Simulation summary

diamond cubic Si (Fd-3m) (300 K, relaxation-time approximation) was studied in HSE06 (partly with r2SCAN force constants) + Boltzmann transport (3- and 4-phonon and isotope scattering), where its phonon frequency at 10% thermal conductivity accumulation equals 0.93 THz, its phonon frequency at 50% thermal conductivity accumulation equals 2.8 THz and its phonon frequency at 90% thermal conductivity accumulation equals 6.6 THz.
Within HSE06 (partly with r2SCAN force constants) + T-matrix and Boltzmann transport, Sr on Si's site in 3C-SiC (F-43m) (charge +2, 2 unpaired electrons, no free-carrier scattering, 1e20 defects/cm³, 300 K, relaxation-time approximation) (remark: the same calculation in r2SCAN missed its lab check on dopants that give free carriers; the defect's scattering is probably a little low; leaves out scattering by the defect's spin or reorientation; may not be converged in the phonon mesh; from a small supercell, whose images affect the defect strongly) is found to have a phonon frequency at 50% thermal conductivity accumulation of 4.9 THz and a phonon mean free path Λ corresponding to a normalized cumulative thermal conductivity of 50% of 180 nm.
Within PBEsol (partly with r2SCAN force constants) + T-matrix and Boltzmann transport, vanadium on the Si site in β-Si3N4 (defect density 1e20 cm-3, -1 charge state, 2 unpaired spins, 300 K, BTE-RTA, electron-phonon scattering not included) (remark: the same calculation in r2SCAN missed its lab check on dopants that give free carriers; the defect's scattering is probably a little low; leaves out scattering by the defect's spin or reorientation; this method makes the pure crystal's conductivity far too high) is found to have a phonon frequency at 50% thermal conductivity accumulation of 3.0 THz and a phonon mean free path Λ corresponding to a normalized cumulative thermal conductivity of 50% of 210 nm.
Within r2SCAN + T-matrix and Boltzmann transport, Be on the Ga site in ZnInGaO4 (R3m, #160) (modeled as ordered, q = -1 defects at 1E20/cm³, 300 K, single-mode relaxation-time approximation, no phonon scattering by electrons or holes) (remark: this method missed its lab check on dopants that give free carriers; the defect's scattering is probably a little low; the real, disordered material conducts heat much less well) is found to have a phonon frequency at 50% thermal conductivity accumulation of 1.5 THz and a phonon mean free path Λ corresponding to a normalized cumulative thermal conductivity of 50% of 250 nm.
Ba on the Ga site in GaN (-1 charge state, 1 × 10²⁰ defects per cm³, at 300 K within the relaxation time approximation, excluding scattering by free carriers) was studied in HSE06 (partly with r2SCAN force constants) + T-matrix and Boltzmann transport (remark: the same calculation in r2SCAN missed its lab check on dopants that give free carriers; the defect's scattering is probably a little low; from a small supercell, whose images affect the defect strongly), where its phonon frequency at 50% thermal conductivity accumulation equals 3.1 THz and its phonon mean free path Λ corresponding to a normalized cumulative thermal conductivity of 50% equals 130 nm.
Sb on the Ga site in GaAs (+2 charge state, 1 × 10²⁰ defects per cm³, at 300 K within the relaxation time approximation, excluding scattering by free carriers) was studied in HSE06 (partly with r2SCAN force constants) + T-matrix and Boltzmann transport (remark: the same calculation in r2SCAN missed its lab check on dopants that give free carriers; the defect's scattering is probably a little low; the change in the bonds probably reaches beyond the atoms calculated; from a small supercell, whose images affect the defect strongly), where its phonon frequency at 50% thermal conductivity accumulation equals 1.6 THz and its phonon mean free path Λ corresponding to a normalized cumulative thermal conductivity of 50% equals 240 nm.
Within r2SCAN + T-matrix and Boltzmann transport, Bi on the Al site in AlN (+2 charge state, 1 × 10²⁰ defects per cm³, at 300 K within the relaxation time approximation, excluding scattering by free carriers) (remark: this method missed its lab check on dopants that give free carriers; the defect's scattering is probably a little low) is found to have a phonon frequency at 50% thermal conductivity accumulation of 6.9 THz and a phonon mean free path Λ corresponding to a normalized cumulative thermal conductivity of 50% of 50 nm.
Vanadium on the Al site in sapphire (Al2O3) (defect density 1e20 cm-3, -1 charge state, 3 unpaired spins, 300 K, BTE-RTA, electron-phonon scattering not included) was studied in r2SCAN + T-matrix and Boltzmann transport (remark: this method missed its lab check on dopants that give free carriers; the defect's scattering is probably a little low; leaves out scattering by the defect's spin or reorientation), where its phonon frequency at 50% thermal conductivity accumulation equals 4.5 THz and its phonon mean free path Λ corresponding to a normalized cumulative thermal conductivity of 50% equals 58 nm.
Sc on the In site in InP (1e20 neutral defects per cm³ at 300 K, in the relaxation time approximation) was studied in HSE06 (partly with r2SCAN force constants) + T-matrix and Boltzmann transport (remark: the same calculation in r2SCAN missed its lab check), where its phonon frequency at 50% thermal conductivity accumulation equals 1.2 THz and its phonon mean free path Λ corresponding to a normalized cumulative thermal conductivity of 50% equals 420 nm.
An O interstitial in BN (F-43m, #216) (q = +1, 1 unpaired spin, defect density 1e20 cm⁻³, RTA at 300 K without phonon-carrier scattering) was studied in r2SCAN + T-matrix and Boltzmann transport (remark: this method missed its lab check on dopants that give free carriers; the defect's scattering is probably a little low; leaves out scattering by the defect's spin or reorientation), where its phonon frequency at 50% thermal conductivity accumulation equals 6.7 THz and its phonon mean free path Λ corresponding to a normalized cumulative thermal conductivity of 50% equals 440 nm.
Within PBEsol (partly with r2SCAN force constants) + T-matrix and Boltzmann transport, Cd on C's site in C (Fd-3m) (charge -2, no free-carrier scattering, 1e20 defects/cm³, 300 K, relaxation-time approximation) (remark: the same calculation in r2SCAN missed its lab check on dopants that give free carriers; from a small supercell, whose images affect the defect strongly) is found to have a phonon frequency at 50% thermal conductivity accumulation of 12 THz and a phonon mean free path Λ corresponding to a normalized cumulative thermal conductivity of 50% of 140 nm.
Within HSE06 (partly with r2SCAN force constants) + T-matrix and Boltzmann transport, interstitial P in diamond-cubic Ge (Fd-3m) (charge +1, no free-carrier scattering, 1e20 defects/cm³, 300 K, relaxation-time approximation) (remark: the same calculation in r2SCAN missed its lab check on dopants that give free carriers; from a small supercell, whose images affect the defect strongly) is found to have a phonon frequency at 50% thermal conductivity accumulation of 2.0 THz and a phonon mean free path Λ corresponding to a normalized cumulative thermal conductivity of 50% of 63 nm.
Within HSE06 (partly with r2SCAN force constants) + T-matrix and Boltzmann transport, C on the Hf site in m-HfO2 (1×10²⁰ cm⁻³ neutral defects, carbon relaxed off-site into a vacancy–interstitial-like configuration, at 300 K in the relaxation time approximation) (remark: the same calculation in r2SCAN missed its lab check; the host's anharmonic force constants fit less well than usual) is found to have a phonon frequency at 50% thermal conductivity accumulation of 2.0 THz and a phonon mean free path Λ corresponding to a normalized cumulative thermal conductivity of 50% of 32 nm.
Zr on the Al site in AlAs (+1 charge state, 1 × 10²⁰ defects per cm³, at 300 K within the relaxation time approximation, excluding scattering by free carriers) was studied in r2SCAN + T-matrix and Boltzmann transport (remark: this method missed its lab check on dopants that give free carriers; the defect's scattering is probably a little low), where its phonon frequency at 50% thermal conductivity accumulation equals 1.7 THz and its phonon mean free path Λ corresponding to a normalized cumulative thermal conductivity of 50% equals 130 nm.
A Fe interstitial in MgO (defect density 1e20 cm-3, +2 charge state, 4 unpaired spins, 300 K, BTE-RTA, electron-phonon scattering not included) was studied in HSE06 (partly with r2SCAN force constants) + T-matrix and Boltzmann transport (remark: the same calculation in r2SCAN missed its lab check on dopants that give free carriers; the defect's scattering is probably a little low; leaves out scattering by the defect's spin or reorientation), where its phonon frequency at 50% thermal conductivity accumulation equals 6.3 THz and its phonon mean free path Λ corresponding to a normalized cumulative thermal conductivity of 50% equals 21 nm.